Computed values

the reaction Hf(NH2)Cl2* → Hf(NH2)Cl* + Cl* on Hf/N-terminated HfN(100)
functional: RPBE//rev-vdW-DF2
remark: this method puts whole depositions too far uphill; the program warned about an electronic state
ΔE of reaction with adsorbates at infinite separation: -0.21 eV